Calculated properties

hydroxyl-terminated cubic bixbyite Y2O3(111) carrying 3.1 bridging OH groups per nm², after 2.1 OH groups per nm² were each replaced by one Br, 1.94 nm² supercell
functional: r2SCAN+rVV10
highest occupied state of the slab's upper half relative to the vacuum level: -6.53 eV
lowest empty level of the top half of the slab, measured from vacuum: -2.03 eV

hexagonal wurtzite Zn0.67Mg0.33O with 4.17% anion-site Se doping, 0 GPa, Zn32Mg16O46Se2 quasirandom supercell, single configuration, one polar domain
functional: LDA
remark: not checked against measurements
elastic stiffness coefficient c11 (Voigt notation): 204 GPa
elastic stiffness coefficient c12 (Voigt notation): 121 GPa
elastic stiffness coefficient c13 (Voigt notation): 108 GPa
elastic stiffness coefficient c33 (Voigt notation): 194 GPa
elastic stiffness coefficient c44 (Voigt notation): 41 GPa

cubic zinc-blende GaN with 12.5% of the cations substituted by Be and 12.5% by Sn, zero stress, one Ga36Be6Sn6N48 special quasirandom structure (SQS)
functional: r2SCAN+rVV10
remark: not checked against measurements
a lattice parameter: 4.484 Å

hydroxylated hexagonal La2O3(0001) (10.0 OH nm⁻²), reaction O-AlEt2* + H2O → O-AlEt(OH)* + C2H6 (co-reactant's ligand exchange; following O-H* + AlEt3 → O-AlEt2* + C2H6; the grafted Al is bonded to one O and one OH of the surface), 1.20 nm² supercell
functional: r2SCAN+rVV10
zero-point vibrational energy (ZPVE) correction to the adsorption energy of the reactant before it reacts: 0.11 eV
change in zero-point energy from the separated reactants to the separated products: 0.06 eV

the reaction AlH3(N(CH3)3)* → AlH3* + N(CH3)3* on Al-terminated θ-CuAl2(001) precovered with 3.3 (Cp) per nm², 1.83 nm² cell
functional: optB88-vdW//rev-vdW-DF2
remark: the same calculation in rev-vdW-DF2 missed its lab check on clean surfaces' barriers; the surface itself rearranges; an adsorbed state may be short-lived; the barrier may be far too high, as the path may not begin at the reactant's lowest pose; the saddle has no imaginary mode on a rigid slab; the layer rearranges into a higher form than its reference, and a lower one may exist; the search may have missed a lower arrangement of the layer
activation energy (Ea) relative to the adsorbed reactant state: 0.93 eV

the reaction H2O2* → OOH* + H* on Rh(111) precovered with 1.9 (MeCp) per nm², 1.57 nm² cell
functional: harmonic transition-state theory on RPBE//rev-vdW-DF2
remark: any barrier to entering the layer is left out
log10(reaction probability per collision from the gas) at 300 °C, site blocking by the layer ignored: -6.8

clean β2(2×4) reconstruction of InAs(001), reaction Zn(CH3)2(g) → ZnCH3* + CH3* (dissociative adsorption; ZnCH3 goes to the As atom and CH3 to the In atom) at a threefold atom at the trench's edge and the dimer atom that it bears (bare In and bare As), 2.96 nm² supercell
functional: RPBE//r2SCAN+rVV10
remark: r2SCAN+rVV10 missed its lab check on barriers
forward reaction barrier from the adsorbed state: 0.10 eV
transition state energy with respect to the isolated reactants: 0.44 eV
reverse activation energy: 0.78 eV
energetic span δE, max(Ej − Ei) with state j after state i: 0.44 eV

Co [P63/mmc], Zr on Co's site at the basal ⟨a⟩ edge dislocation, Burgers vector 1/3⟨11-20⟩, line along ⟨1-100⟩, glide plane (0001), one defect per 8.7 Å of line
functional: RPBE
shortest interatomic distance to Zr at the core: 2.58 Å
Loewdin partial charge of the zirconium atom at the dislocation core: -0.21 e
local magnetic moment of Zr at the dislocation core (Hirshfeld partitioning): 0.45 μB
distance of the lowest-energy site from the dislocation core centre: 2.2 Å
excess Voronoi volume of the lowest-energy site, evaluated in the undecorated dislocation core: 5.4 %